Sc3Al4Ge2 (No. 189) / HSE06 / density of states within about 0.2 eV of the Fermi energy: 0.411 states/eV per atom
Ca4BiTe2Br (I4/mmm) / SOGGA11 (remark: without LO-TO splitting) / highest-frequency Γ mode without LO–TO splitting: 176 cm⁻¹
Hg2Mg3S2Te3 (No. 44) / HISS / electron effective mass: 0.16 m0
Sc2AlN3 (No. 164), -1.5% (0001) biaxial strain, out-of-plane dimension fixed / SCAN / strain energy E_s: 9.464 meV/atom / mean biaxial stress (tension positive): -9.761 GPa
Zr3S2Se4 (No. 156) / r2SCAN+rVV10 / theoretical density: 4.886 g/cc / average nearest-neighbor distance: 2.635 Å / lattice constant a: 3.750 Å / lattice parameter c: 18.24 Å / ⟨d_NN⟩ (Zr site, 6-fold coordination): 2.650 Å
Cd2Ga2O5 (No. 160) / r2SCAN / lattice constant a: 3.274 Å / lattice parameter c: 36.42 Å / theoretical density: 6.548 g/cc / average nearest-neighbor distance: 2.031 Å
Ti3N4 (No. 166) / TASK / computed lowest direct band-gap energy E_dir: 0.163 eV
Cd5ZnTe4Se2 (Cm) / r2SCAN / cell volume per atom: 31.9 Å³/atom